Computed values

At the ωB97M-V/SMD//B3LYP-D4 with no outer waters level, [In(CH4N2S)(H2O)5]3+ in water (octahedral, singlet, ligand bound by 1 S; ligand, in any protonation state: thiourea) shows a highest occupied molecular orbital (HOMO) energy of -10.138 eV, an E_LUMO (possibly a diffuse state) of -0.333 eV, a continuum solvation free energy ΔG_solv of -1808.6 kJ/mol and an electric dipole moment with respect to the center of mass of 11.71 D.

At the DFT-HSE06 level, the H(i)–Au(Si) pair in diamond cubic Si in No. 227 (charge 0, spin 1, about Cs symmetry, nucleus: Si with 3 Si at 2.33 to 2.35 Å and 1 Au at 2.48 Å, 2.48 Å from the atom with the most spin, mean of 2 alike) (remark: the ground state is unsure; the isotropic part lacks core polarization) shows an A_iso(²⁹Si) of -61.9 MHz and a silicon-29 dipolar hyperfine coupling constant (A∥ − A_iso)/2 of -17.2 MHz.

According to DD-PBE0 on HSE06 geometries, C(Al) in α-Al2O3 in No. 167 (charge +2, spin 1/2, about C1 symmetry, nucleus: Al with 6 O at 1.86 to 2.02 Å, 2.02 Å from the atom with the most spin) (remark: the isotropic part lacks core polarization) has a ²⁷Al isotropic hyperfine coupling constant of -10.7 MHz and a ²⁷Al anisotropic hyperfine constant b (A∥ = a + 2b) of 1.00 MHz.

According to DFT-PBEsol, ZrCuGa in P63/mmc (remark: not checked against measurements; the lattice has imaginary phonons at 295 K in one or more functionals) has an areal ballistic conductance for transport normal to the (0001) plane of 0.820 ×10¹⁵ S/m², an areal ballistic conductance for transport normal to the (10-10) plane of 0.633 ×10¹⁵ S/m², an areal ballistic conductance for transport normal to the (11-20) plane of 0.645 ×10¹⁵ S/m², an areal ballistic conductance for transport normal to the (10-11) plane of 0.736 ×10¹⁵ S/m² and an orientation-averaged ballistic conductance per unit area of 0.740 ×10¹⁵ S/m².

According to HSE06 on r2SCAN+rVV10 geometries, rutile TiO2 with 1 Sc for Ti and 1 interstitial Li in 8 formula units (lowest arrangement found, stress-free, space group P1) (remark: not checked against measurements) has a calculated E_gap of 3.72 eV.

According to r2SCAN+rVV10, antipolar HfO2, orthorhombic, SG 61 (Pbca) (epitaxially strained to the (001) plane of the polar phase at 0% biaxial strain, in its own lowest-energy orientation) (remark: not checked against measurements) has a shortest lattice parameter of the pseudocubic cell of 4.996 angstrom, an intermediate edge length of the pseudocubic cell of 5.019 angstrom and a largest pseudocubic lattice parameter of 5.231 angstrom.

According to r2SCAN+rVV10//rev-vdW-DF2, the reaction MoO2* → MoO* + O* on Mo(110) precovered with 10.7 O per nm² (1.12 nm² cell) (remark: the same calculation in rev-vdW-DF2 missed its lab check on clean surfaces' barriers; the layer rearranges into a higher form than its reference, and a lower one may exist; the layer has a lower arrangement that the search missed; the barrier may be too high, as the path starts above the reactants' lowest state; the saddle has no imaginary mode on a rigid slab; the barrier may be too low, as DFT didn't follow the whole path) has a reaction barrier measured from the adsorbed reactant of 0.81 eV.

According to LAK, Al on N's site in a stack of monoclinic HfO2(001) between TiN(111) electrodes (in the electrode's outer plane at interface 1, at a site bonded to 6 Ti, 6.3×10¹³ per cm²) (remark: one site in one model; the defect moves or rebonds away from this site; not checked against measurements) has a formation energy at the electrode's Fermi level (against fcc Al and N2 molecules) of 6.22 eV.